Task: estimate the DFT-r2SCAN result for MnCo4In3 (space group C2/m).
Answer: net moment 0.92 μB per atom

Task: estimate the HSE12s result for PuOsB4 (space group Cmmm, no. 65) (remark: not the ground state).
Answer: net moment 0.83 μB per atom

Task: estimate the DFT-PBEsol result for a (0001)-oriented Mn2Bi3 surface (space group R-3c, no. 167) (8.7-Å-thick slab).
Answer: net moment 1.29 μB per atom

Q: What does DFT-HSE06 give for a (001)-oriented FeTeO3F surface (space group P21/c, no. 14) (12.3-Å-thick slab) (remark: not the ground state)?
A: The net moment is 0.83 μB per atom.